{"compound": "tetragonal Rh8V(100) surface", "space_group": "No. 139", "system": "8.0 Å thick film", "method": "DFT (PBEsol)", "E_surf [J/m²]": 2.86}
{"compound": "orthorhombic AsBaCaCdP(100) surface", "space_group": "No. 36", "system": "4.4 Å thick film", "method": "DFT (PBEsol)", "E_surf [J/m²]": 0.82}
{"compound": "hexagonal Au2Sb(0001) surface", "space_group": "No. 194", "system": "12.8 Å thick film", "method": "r2SCAN meta-GGA", "E_surf [J/m²]": 1.15}
{"compound": "rhombohedral Ta3W(0001) surface", "space_group": "No. 166", "system": "3.8 Å thick film", "method": "DFT (PBEsol)", "E_surf [J/m²]": 3.17}
{"compound": "MgZnSi2O6", "space_group": "C2/c", "system": "(001) surface, 9.9 Å film", "method": "rigid-ion Morse (force field)", "E_surf [J/m²]": 1.62}
{"compound": "orthorhombic AuSiY(001) surface", "space_group": "No. 62", "system": "15.4 Å thick film", "method": "optB88-vdW", "remark": "doubtful: it includes the strain energy of another functional's geometry", "E_surf [J/m²]": 1.72}
{"compound": "Ti2PBi", "space_group": "P63/mmc", "system": "(11-20) surface, 5.4 Å film", "method": "vdW-DF2", "remark": "doubtful: it includes the strain energy of another functional's geometry", "E_surf [J/m²]": 1.07}
{"compound": "monoclinic HgMgSe2(010) surface", "space_group": "No. 8", "system": "10.7 Å thick film", "method": "DFT-LDA", "remark": "doubtful: it includes the strain energy of another functional's geometry", "E_surf [J/m²]": 0.42}